Within r2SCAN+rVV10, AgGaTe2 [No. 14] is found to have a number of 4d electrons per silver atom in filled states of 9.9, an occupied Ag 4d band centre relative to the VBM of -3.96 eV, a number of 4s electrons per gallium atom in filled states of 1.2, an occupied Ga 4s band centre relative to the VBM of -7.05 eV, a number of 4p electrons per gallium atom in filled states of 1.9 and a number of 5s electrons per tellurium atom in filled states of 1.7.

Within r²SCAN, CoPtBe2 [Fm-3m] is found to have a real permittivity ε′ at 633 nm of -0.57 and an imaginary relative permittivity (2nk) at 633 nm of 28.

Li4HgAs2 [No. 166] was studied in r²SCAN, where its convex hull distance ΔE_hull equals 1 meV atom⁻¹, its atomisation energy per atom equals 2.42 eV per atom, its volumetric mass density equals 4.30 g/cm3 and its E_form (SOC) equals -0.643 eV per atom.

MoPd12Au3 [No. 123] was studied in r²SCAN, where its cell volume per atom equals 15.4 Å3/atom.

Within r²SCAN, BaCo2In3 [No. 63] is found to have a log-log slope of magnetic moment versus volume of 0.59 and a modulus of hydrostatic compression of 60.2 GPa.

Within r²SCAN, NaNbO3 [Pmn21] is found to have a volumetric mass density of 4.60 g/cm3. Experiment gives NaNbO3 (lueshite, Pbcm) a density of 4.44 g/cm³.

Li4Mn3Fe(BO3)4 [No. 1] was studied in r2SCAN+U shifted to the HSE06 gap, where its static index of refraction (electronic only) equals 1.73, its ε_∞ equals 3.01, its n(589 nm) equals 1.76, its Δn (long-wavelength limit) equals 0.043, its Δn at 589 nm equals 0.044 and its V-number equals 45.

Fe3NiAl4 [No. 10] was studied in r²SCAN, where its density of electronic states at ε_F equals 0.39 per eV per atom.

BaMg2ZnGa [No. 107] was studied in r²SCAN, where its main component V_zz of the EFG tensor at Ba equals 9.28 ×10²¹ V/m², its asymmetry parameter of the electric field gradient at Ba equals 0.00, its absolute value of eQV_zz/h at the barium nucleus equals 53.0 MHz, its frequency of the uppermost Ba NQR line equals 26.5 MHz, its main component V_zz of the EFG tensor at Mg equals -0.77 ×10²¹ V/m² and its asymmetry parameter of the electric field gradient at Mg equals 0.25.

Within r2SCAN+rVV10, TlUCl6 [No. 12] is found to have an average Bader charge of Tl of 0.84 e, an average Bader charge of U of 2.50 e and an average Bader charge of Cl of -0.56 e.

Within r2SCAN+rVV10, C8H10CuN4O6 [P-1] is found to have a nearest-neighbour O–H distance of 0.97 angstrom, a nearest-neighbour N–H distance of 1.02 angstrom, a nearest-neighbour C–H distance of 1.07 angstrom, a nearest-neighbour C–O distance of 1.23 angstrom, a nearest-neighbour C–N distance of 1.33 angstrom and a nearest-neighbour Cu–O distance of 1.95 angstrom.

Within r²SCAN, KEr(SO4)2 [P21/c] is found to have a m_h at 7° to [100] of 17 mₑ, a m* of holes at 7° from the normal to (001) of 25 mₑ and a hole effective mass along the b axis of 25 mₑ.

Pt5SiBi [No. 123] was studied in r²SCAN, where its average QTAIM atomic volume of Pt equals 18.6 Å³, its average QTAIM atomic volume of Si equals 7.1 Å³ and its average QTAIM atomic volume of Bi equals 17.1 Å³.

Within r²SCAN, Ta2CuZn [P4mm] is found to have a plasma frequency ω_p of 5.85 eV, an rms band velocity at the Fermi level of 5.71 ×10⁵ m/s, a figure of merit ρ_0λ of 8.95 ×10⁻¹⁶ Ω m², a minimum plasma frequency of 4.88 eV, a largest principal plasma frequency of 6.28 eV and a ρ_0λ along the best axis of 7.42 ×10⁻¹⁶ Ω m².

Fe2Ni5Al [No. 139] was studied in r²SCAN, where its average QTAIM atomic volume of Fe equals 10.5 Å³, its average QTAIM atomic volume of Ni equals 12.5 Å³ and its average QTAIM atomic volume of Al equals 5.2 Å³.

Sc4Ir2Si [No. 166] was studied in r²SCAN, where its average Bader charge of Sc equals 1.53 e, its average Bader charge of Ir equals -2.50 e and its average Bader charge of Si equals -1.14 e.

Mg2MnSc3S8 [C2/m] was studied in r²SCAN, where its K/μ equals 2.72, its longitudinal acoustic velocity equals 6.29 km s⁻¹, its v_t equals 3.12 km s⁻¹, its mean sound velocity v_m equals 3.51 km s⁻¹, its θ_D equals 377 K and its minimum lattice contribution to the thermal conductivity equals 0.91 W/(m K).

Within r2SCAN+rVV10, S [P3121] is found to have a convex hull distance ΔE_hull of 42 meV atom⁻¹, an atomisation energy per atom of 3.03 eV per atom and a volumetric mass density of 2.15 g/cm3. Experiment gives S (Fddd) a cohesive energy of 2.88 eV per atom (heat of sublimation at 298 K). Experiment gives S (orthorhombic F, Fddd) a density of 2.08 g/cm³ (298 K).

C16H13FN2O2 [No. 2] was studied in r2SCAN+rVV10, where its cell volume per atom equals 9.6 Å3/atom.

Mg2AsI [No. 166] was studied in r2SCAN+rVV10, where its effective mass of electrons in the (001) plane equals 0.29 mₑ and its electron effective mass m_e* along the c direction equals 0.26 mₑ.

InGaSe3 [No. 36] was studied in r2SCAN+rVV10, where its K/μ equals 2.42, its longitudinal acoustic velocity equals 3.16 km s⁻¹, its v_t equals 1.63 km s⁻¹, its mean sound velocity v_m equals 1.83 km s⁻¹, its θ_D equals 185 K and its minimum lattice contribution to the thermal conductivity equals 0.41 W/(m K).

Ba2MgRuO6 [No. 225] was studied in r²SCAN, where its local magnetic moment on Ru equals 1.06 μ_B and its local magnetic moment on O equals 0.08 μ_B.

Ce2C2Cl [No. 15] was studied in r²SCAN, where its Ce 5d partial density of states at the Fermi level per eV per Ce atom equals 0.13, its Ce 4f partial density of states at the Fermi level per eV per Ce atom equals 0.99, its C 2p partial density of states at the Fermi level per eV per C atom equals 0.078 and its Cl 3p partial density of states at the Fermi level per eV per Cl atom equals 0.011.

NaGaThCl6 [No. 102] was studied in r2SCAN+rVV10, where its average Bader charge of Na equals 0.89 e, its average Bader charge of Ga equals 0.78 e, its average Bader charge of Th equals 2.63 e and its average Bader charge of Cl equals -0.72 e.